{"compound": "a 5-atom Bi cluster on Si(111), with one H on each top Si atom", "system": "lowest flat-lying form", "method": "r2SCAN+rVV10", "remark": "the program warned about an electronic state", "shortest intracluster Bi–Bi distance [Å]": 2.83, "nearest-neighbour distance to surface H [Å]": 3.07, "cluster charge by Bader (QTAIM) partitioning [e]": 0.13, "Hirshfeld net spin population N↑ − N↓ of the cluster [Bohr magnetons]": 1.0, "cluster–substrate binding energy excluding the relaxation of the detached cluster (positive = bound) [eV]": 0.67}
{"compound": "TaN(001)/m-HfO2(001)/TaN(001) stack", "system": "N atom (bonded to 5 Ta at 2.12 to 2.32 Å; in the electrode's outer plane) in a stack", "method": "LAK ΔSCF on r2SCAN geometries", "remark": "atoms' shifts narrowly missed their lab check; one small model of the interface; the stack has a lower, rebuilt form", "N 1s BE (vs. EF, calibrated to one measured line) [eV]": 397.69, "relative N 1s binding energy (mean line inside the electrode set to zero) [eV]": 0.06}
{"compound": "reaction CoCp(CO)2* → CoCp(CO)* + CO* on Al/Co-terminated CoAl(110)", "method": "optB88-vdW//rev-vdW-DF2", "remark": "the same calculation in rev-vdW-DF2 missed its lab check; the program warned about an electronic state; it probably has a faster way to split", "activation energy from the adsorbed reactant [eV]": 0.02, "TS energy vs. gas-phase reactant [eV]": -2.81}
{"compound": "CH3OH* dissociation to CH2OH* + H* on F/Mo(110) with 10.7 F atoms/nm²", "system": "surface cell area 1.12 nm²", "method": "harmonic transition-state theory on r2SCAN+rVV10//rev-vdW-DF2", "remark": "the same calculation in rev-vdW-DF2 missed its lab check on clean surfaces' barriers; the layer rearranges into a lower form than its reference; the layer has a lower arrangement that the search missed; the barrier may be too high, as the path starts above the reactants' lowest state; counts from the reactant's rearranged layer; the top may be too high, as its layer is in a higher form than the reactant's", "log10(kf/s⁻¹) at 200 °C": 2.3, "log10(kf/s⁻¹) at 300 °C": 4.1, "log10(kf/s⁻¹) at 400 °C": 5.4}
{"compound": "isolated neutral Ga–Mo diatomic system", "system": "most stable electronic state found within the spin-unrestricted approach", "method": "scalar-relativistic ωB97M-V", "remark": "unlike r2SCAN's", "net number of unpaired electrons at 1.3 Å": 1}
{"compound": "the gas-phase dissociation MoCl4(PMe3)2⁺ → MoCl4(PMe3)⁺ + PMe3", "method": "ωB97M-V//ωB97X-D3(BJ)", "remark": "not checked against measurements", "D(0 K) [eV]": 2.11}
{"compound": "atomic Br adsorbed on bare anatase TiO2(101)", "system": "adsorbate loading of 0.86 per nm²", "method": "r2SCAN+rVV10", "total Bader charge summed over the adsorbate atoms, net of nuclear charge [e]": -0.09, "VL shift upon adsorption [eV]": 0.05, "unsigned net spin moment of the adsorbate by Hirshfeld population analysis [Bohr magnetons]": 0.74}
{"compound": "IGZO", "space_group": "P2/m", "system": "oxygen–tin defect pair (O_i–Sn_Ga), Ga and Zn ordered in rows, charge 0, spin 1/2, about C1 symmetry, nucleus: O with 1 Ga at 1.84 Å, 2 Zn at 2.14 to 2.15 Å and 1 In at 2.38 Å, with the most spin", "method": "DD-PBE0 on HSE06 geometries", "remark": "this charge is never the stable one", "isotropic part of the ¹⁷O hyperfine tensor [MHz]": -72.4, "¹⁷O anisotropic hfi parameter (A∥ − a)/2 [MHz]": -87.2, "electric quadrupole interaction constant eQV_zz/h of O-17 [MHz]": -7.76, "site spin magnetisation (Voronoi-cell integration) [electrons]": 0.519}
{"compound": "Si(001)-(2×1) with H on the surrounding sites and one Sn atom in the nearest non-bonded equivalent top-layer site", "system": "reaction SiHCl3(g) → SiHCl2* + Cl* (dissociative adsorption) at the two atoms of one dimer (bare Si and bare Si), 2.36 nm² surface cell", "method": "transition-state theory on HSE06-D3(BJ)//r2SCAN+rVV10", "remark": "r2SCAN+rVV10 missed its lab check on barriers", "common logarithm of the rate constant in s⁻¹ for the adsorbed reactant to cross the barrier at 800 °C": 11.2, "common logarithm of the rate constant in s⁻¹ for the adsorbed reactant to cross the barrier at 1000 °C": 11.3}
{"compound": "Ti on S's site in free-standing monolayer 1T-SnS2", "method": "r2SCAN+rVV10", "remark": "the same atoms are lower as another defect; not checked against measurements", "formation energy when neutral (from hcp Ti and α-S) [eV]": 1.95}
{"compound": "reaction SiN(CH3)2* → N(CH3)2* + Si* on Si-terminated PtSi(011) (axes b < a < c)", "method": "optB88-vdW//rev-vdW-DF2", "remark": "not checked against measurements", "reaction energy at infinite separation of the adsorbed species [eV]": -0.04}
{"compound": "splitting of CNC(CH2)NC* into co-products CH2CNC* and CN* on the (111) face of nickel", "method": "rev-vdW-DF2", "remark": "not checked against measurements", "reaction energy at infinite separation of the adsorbed species [eV]": 0.76}
{"compound": "W (110), bare", "system": "tetraisopropoxohafnium adsorbed on a full inhibitor layer of acetylacetone (enol) (bound by Hacac → C5H7O2* + ½ H2; 2.7 per nm²), less one molecule per cell,, 1.48 nm² supercell", "method": "r2SCAN+rVV10", "remark": "not checked against measurements", "adsorption energy for molecular (undissociated) adsorption, negative if favourable [eV]": -1.38}
{"compound": "amorphous In-Ga-Zn-O (In:Ga:Zn = 1:3:6)", "system": "O atom (bonded to 2 Ga and 1 Zn at 1.82 to 2.04 Å) (the lower in coupling of 2 such), defect-free, melt-quenched sample 1", "method": "r2SCAN meta-GGA", "remark": "such values missed their lab check; a learned potential made the glass", "¹⁷O quadrupolar coupling constant C_Q [MHz]": 4.99, "quadrupolar asymmetry parameter ηQ": 0.50}
{"compound": "Al2O3/GaN(0001)", "system": "Ga atom (bonded to 4 N at 1.94 to 1.95 Å; 6.1 Å into the GaN from the interface at the Ga face (0001) of GaN) in a stack", "method": "HSE06 ΔSCF", "remark": "atoms' shifts narrowly missed their lab check; one small model of the interface; the glass has partly ordered", "Ga 2p core-level shift with respect to the mean binding energy in the GaN interior [eV]": 0.00}
{"compound": "C(CCH3)CCHCHCH ring adsorbed on Ni/Si-terminated NiSi(111)", "method": "rev-vdW-DF2", "q_Bader(ads) [e]": -1.85, "work function shift on adsorption at 1 adsorbate per 1.16 nm² [eV]": -0.53, "maximum harmonic vibrational wavenumber of the adsorbate [cm-1]": 3135}
{"compound": "gas-phase reaction GaH2(SiMe3) → GaH + SiHMe3", "method": "transition-state theory on ωB97M(2)//PBE0-D3(BJ)", "remark": "not checked against measurements", "decadic logarithm of k∞ in s⁻¹ at a temperature of 200 °C": -3.5, "decadic logarithm of k∞ in s⁻¹ at a temperature of 300 °C": -0.7, "decadic logarithm of k∞ in s⁻¹ at a temperature of 400 °C": 1.2}
{"compound": "gaseous InMe2(CH2tBu)", "system": "name: dimethyl(neopentyl)indium", "method": "binary-encounter-Bethe (BEB) theory on Hartree-Fock orbitals with an ωB97M-V threshold", "remark": "not checked against measurements", "peak total electron-impact ionisation cross-section [Å²]": 23.5, "electron energy at the ionization cross section maximum [eV]": 74}
{"compound": "alpha-quartz SiO2", "space_group": "P3221", "system": "interstitial Pt, charge +1, spin 1/2, about C2 symmetry, nucleus: Si with 4 O at 1.60 to 1.64 Å, 3.28 Å from the atom with the most spin, mean of 2 alike", "method": "DD-PBE0 on HSE06 geometries", "remark": "the isotropic part lacks core polarization", "A_iso(²⁹Si) [MHz]": 2.08, "axial spin-dipolar term b of the ²⁹Si A-tensor (A∥ = a_iso + 2b) [MHz]": -0.35}
{"compound": "isolated neutral Sr–Sn diatomic system", "system": "lowest-lying state found, taken as positive with the positive pole at Sn", "method": "scalar-relativistic r2SCAN", "dipole moment function μ(R) at R = 2.2 Å [D]": -4.53, "dipole moment function μ(R) at R = 2.4 Å [D]": -6.11, "dipole moment function μ(R) at R = 2.6 Å [D]": -3.45, "dipole moment function μ(R) at R = 2.8 Å [D]": -4.05}
{"compound": "Sr-doped wurtzite ZnO with Sr on 25% of cation sites", "system": "unstressed, disorder represented by a single Zn36Sr12O48 quasirandom cell", "method": "DFT (PBEsol)", "remark": "the same calculation in r2SCAN+rVV10 missed its lab check", "εxx^∞ (x ⊥ c)": 4.54, "extraordinary component of the high-frequency dielectric tensor, E ∥ c": 4.58}
{"compound": "layered hexagonal (held flat) AlN with In on 50% of the cation sites", "system": "stress-free, one quasi-random Al24In24N48 cell", "method": "r2SCAN+rVV10", "remark": "not checked against measurements", "unit-cell dimension a [Å]": 3.501, "unit-cell parameter c [Å]": 4.611}
{"compound": "hydroxylated (-111) surface of monoclinic HfO2 with 2.3 terminal and 2.3 bridging OH groups per nm²", "system": "surface O atom (bonded to Hf, and to Hf of the adsorbate; 0.1 Å above the adsorbate-free surface's top heavy atom) beside the adsorbed product of the step O-H* + O-Hf(OH)3* → (O)2Hf(OH)2* + H2O (earlier: HfCl4 binds at O-H and loses Cl as HCl, then H2O replaces the grafted group's Cl with OH, releasing HCl (three times)), coverage = 0.76/nm2", "method": "r2SCAN on r2SCAN+rVV10 geometries", "remark": "the product may have lower forms", "ground-state q_Bader(O) [e]": -1.24, "net Bader charge of the core-ionized oxygen atom, core-hole charge included [e]": -0.73}
{"compound": "the reaction Ta(NH3)F5* → Ta(NH3)F4* + F* on N-terminated ε-TaN(10-11)", "method": "r2SCAN+rVV10//rev-vdW-DF2", "remark": "the same calculation in rev-vdW-DF2 missed its lab check", "activation energy from the adsorbed reactant [eV]": 0.33}
{"compound": "water-solvated [Ag(NO3)(H2O)3] complex", "system": "distorted tetrahedral, singlet, ligand bound by 1 O; ligand, in any protonation state: nitrate", "method": "B3LYP-D4/C-PCM with no outer waters", "highest ν_harm [cm-1]": 3838}
{"compound": "monoclinic P21/c Hf0.25Zr0.75O2", "system": "unstressed, disorder represented by a single Zr24Hf8O64 quasirandom cell", "method": "r2SCAN+rVV10", "remark": "not checked against measurements", "Hill bulk modulus, BH [GPa]": 175, "polycrystalline shear modulus in the Hill approximation [GPa]": 96}
{"compound": "W_6 cluster adsorbed on Ti(0001)", "system": "adsorption only, no surface reaction", "method": "RPBE", "remark": "the same calculation in r2SCAN+rVV10 missed its lab check; rests on an intact structure that is metastable against reacting with the surface; the slab's magnetism may be an artefact", "energy of the heaped or upright form less the flat-lying form [eV]": 0.40}
{"compound": "gas-phase dissociative ionization e⁻ + Ru(allyl)I → Ru(allyl) + I⁺ + 2 e⁻", "method": "PBE0-D3(BJ)//ωB97X-D3(BJ)", "remark": "not checked against measurements; includes a large, rough spin-orbit shift", "thermochemical reaction threshold ΔE(0 K) [eV]": 13.47}
{"compound": "Ru (0001), bare", "system": "reaction SiMe3(NHSiMe3) → C6H18NSi2* + H* (by C-H scission; SiMe3(NHSiMe3) = hexamethyldisilazane), 1.01 nm² supercell", "method": "optB88-vdW//r2SCAN+rVV10", "remark": "not checked against measurements", "ΔE, separated reactants → adsorbed products, annealed surface [eV]": -1.50}
{"compound": "sapphire (aluminum oxide)", "system": "carbon–carbon defect pair (C_Al–C_Al), charge +2, atom: C with 3 O at 1.27 to 1.32 Å, part of the defect", "method": "r2SCAN ΔSCF", "remark": "such values missed their lab check", "initial-state contribution to the C 1s core-level shift relative to substitutional C on the Al site in charge state +1 [eV]": -0.06}
{"compound": "gaseous InS", "system": "name: indium monosulfide", "method": "B2GP-PLYP-D3(BJ)//ωB97X-D3(BJ)", "remark": "not checked against measurements", "first vertical ionization energy [eV]": 8.74, "adiabatic ionisation potential (AIP) [eV]": 8.23, "vertical electron affinity (VEA) [eV]": 2.62, "EA (adiabatic) [eV]": 2.64, "vertical photodetachment energy of the anion [eV]": 2.64}
{"compound": "isolated neutral Ag–Hf diatomic system", "system": "lowest electronic state found, head-on collision, vs. center-of-mass energy", "method": "scalar-relativistic Hartree-Fock", "remark": "not checked against measurements; lacks spin-orbit coupling, which matters here", "turning-point distance for a collision energy of 1 eV [Å]": 2.316, "turning-point distance for a collision energy of 3 eV [Å]": 2.087, "turning-point distance for a collision energy of 10 eV [Å]": 1.767, "turning-point distance for a collision energy of 30 eV [Å]": 1.480, "turning-point distance for a collision energy of 100 eV [Å]": 1.193}